Computed values

At the r²SCAN level, rhodium cadmium lead sulfide (Rh3CdPbS2) (R-3m) shows a net spin moment of 0.00 μB/atom.
According to PBE, Na3Y3I4Br8 (P2/m) has a formation enthalpy of -1.66 eV per atom.
According to r²SCAN, barium antimonide (Ba2Sb) (P4/nmm) has a highest magnetic moment on any atom of 0.26 μB, a Js of 0.00 T and a lowest energy among non-FM spin configurations, referenced to FM of -6 meV per magnetic atom.
According to r²SCAN, cerium technetium boride (CeTcB2) (Pnma) has a volumetric mass density of 8.31 g cm⁻³, an E_hull (compound itself excluded from the hull) of 19 meV atom⁻¹, an atomization energy per atom of 6.19 eV per atom and a N(EF) of 0.82 per eV per atom.